Computed values

When thermal ALD of Rh on Rh(111) from Rh(hfac)(CO)2, then O2 (doses: 10 Pa for 2 s then 100 Pa for 10 s, with 5 s purges, hfac: hexafluoroacetylacetonate) is calculated with a mean-field microkinetic model on RPBE//rev-vdW-DF2 (worse than guessing on published processes) (remark: this model missed its lab check; the model has no sink for the precursor's carbon, so any that stays limits growth; etching; that may be false, as this functional puts deposition too far uphill; the outcome rests on a by-product's vapour pressure, which is very unsure; etching may be this functional's error), the net growth per cycle (GPC) of Rh at 400 °C is -1.5 atoms/nm².